r2SCAN+U predicts that Y3MoO7 [C2221, No. 20] (remark: the magnetic order is undecided) has a highest magnetic moment on any atom of 0.53 Bohr magnetons, a spontaneous magnetization of 0.08 T and an energy of the lowest non-ferromagnetic order relative to the ferromagnetic state of 0.0 meV per magnetic atom.

r2SCAN predicts that Fe5Ga [C2/m] has a highest magnetic moment on any atom of 2.73 Bohr magnetons, a spontaneous magnetization of 2.05 T, a modulus of the electron spin polarization P(EF) of 18 % and an energy of the lowest non-ferromagnetic order relative to the ferromagnetic state of 132 meV per magnetic atom.

r2SCAN gives CuMgV2O7 [Cc] a highest magnetic moment on any atom of 0.67 Bohr magnetons, a spontaneous magnetization of 0.00 T and an energy of the lowest non-ferromagnetic order relative to the ferromagnetic state of -6 meV per magnetic atom.

r2SCAN predicts that V16TeSe15 [Fmm2] has a highest magnetic moment on any atom of 2.40 Bohr magnetons, a spontaneous magnetization of 0.00 T and an energy of the lowest non-ferromagnetic order relative to the ferromagnetic state of -227 meV per magnetic atom.

r2SCAN+U predicts that Sr8Y3Cu8MnNb4O32 [P1, No. 1] (remark: the magnetic order is undecided) has a highest magnetic moment on any atom of 3.43 Bohr magnetons, a spontaneous magnetization of 0.07 T and an energy of the lowest non-ferromagnetic order relative to the ferromagnetic state of -136 meV per magnetic atom.

r2SCAN+rVV10 gives Cd31Be8IrTe40 [P1, No. 1] a highest magnetic moment on any atom of 1.36 Bohr magnetons, a spontaneous magnetization of 0.00 T and an energy of the lowest non-ferromagnetic order relative to the ferromagnetic state of -3 meV per magnetic atom.

r2SCAN predicts that Ce3Cu4Si4 [Immm, No. 71] (remark: the magnetic order is undecided) has a highest magnetic moment on any atom of 0.86 Bohr magnetons, a spontaneous magnetization of 0.00 T, a modulus of the electron spin polarization P(EF) of 0.00 % and an energy of the lowest non-ferromagnetic order relative to the ferromagnetic state of -3 meV per magnetic atom.

r2SCAN gives MnRh16Pt7 [Cm, No. 8] a highest magnetic moment on any atom of 3.78 Bohr magnetons, a spontaneous magnetization of 0.00 T, a modulus of the electron spin polarization P(EF) of 0.00 % and an energy of the lowest non-ferromagnetic order relative to the ferromagnetic state of -22 meV per magnetic atom.

r2SCAN gives Mg2Co5B4 [Fmmm, No. 69] (remark: the magnetic order is undecided) a highest magnetic moment on any atom of 0.56 Bohr magnetons, a spontaneous magnetization of 0.09 T, a modulus of the electron spin polarization P(EF) of 56 % and an energy of the lowest non-ferromagnetic order relative to the ferromagnetic state of 0.0 meV per magnetic atom.

r2SCAN gives InIrO4 [Cmmm] a highest magnetic moment on any atom of 0.77 Bohr magnetons, a spontaneous magnetization of 0.00 T and an energy of the lowest non-ferromagnetic order relative to the ferromagnetic state of -35 meV per magnetic atom.

r2SCAN predicts that Mn3C2 [R-3c, No. 167] has a highest magnetic moment on any atom of 2.22 Bohr magnetons, a spontaneous magnetization of 1.65 T, a modulus of the electron spin polarization P(EF) of 28 % and an energy of the lowest non-ferromagnetic order relative to the ferromagnetic state of 78 meV per magnetic atom.

r2SCAN gives K3Ta4O12 [Im-3m, No. 229] (remark: the magnetic order is undecided) a highest magnetic moment on any atom of 0.09 Bohr magnetons, a spontaneous magnetization of 0.05 T, a modulus of the electron spin polarization P(EF) of 77 % and an energy of the lowest non-ferromagnetic order relative to the ferromagnetic state of 1 meV per magnetic atom.

r2SCAN predicts that BiMoO4 [P-1, No. 2] has a highest magnetic moment on any atom of 0.43 Bohr magnetons, a spontaneous magnetization of 0.00 T and an energy of the lowest non-ferromagnetic order relative to the ferromagnetic state of -5 meV per magnetic atom.

r2SCAN gives Ca23Ge4AsO32 [P1, No. 1] (remark: the magnetic order is undecided) a highest magnetic moment on any atom of 0.14 Bohr magnetons and a spontaneous magnetization of 0.01 T.

r2SCAN predicts that RbNpO3 [Pm-3m, No. 221] (remark: the magnetic order is undecided) has a highest magnetic moment on any atom of 1.84 Bohr magnetons, a spontaneous magnetization of 0.29 T, a modulus of the electron spin polarization P(EF) of 100 % and an energy of the lowest non-ferromagnetic order relative to the ferromagnetic state of 2 meV per magnetic atom.

r2SCAN gives Bi7Al16NbSe32 [I4, No. 79] (remark: the magnetic order is undecided) a highest magnetic moment on any atom of 1.37 Bohr magnetons, a spontaneous magnetization of 0.02 T and an energy of the lowest non-ferromagnetic order relative to the ferromagnetic state of 0.0 meV per magnetic atom.